First-principles data

Task: estimate the PBEsol on rescaled r²SCAN geometries result for one C atom captured by the B monovacancy in hexagonal TiB2 in P6/mmm (remark: not checked against measurements).
Answer: log10 of the vacancy concentration per host atom required to trap 50% of the C at 100 °C -108.1, log10 of the vacancy concentration per host atom required to trap 50% of the C at 400 °C -59.7 and log10 of the vacancy concentration per host atom required to trap 50% of the C at 800 °C -37.3

Q: What does r²SCAN+rVV10 on rescaled r²SCAN geometries give for one C atom captured by the Si monovacancy in hexagonal VSi2 in P6_222 (remark: not checked against measurements)?
A: The log10 of the vacancy concentration per host atom required to trap 50% of the C at 100 °C is -26.6, the log10 of the vacancy concentration per host atom required to trap 50% of the C at 400 °C is -15.5 and the log10 of the vacancy concentration per host atom required to trap 50% of the C at 800 °C is -10.3.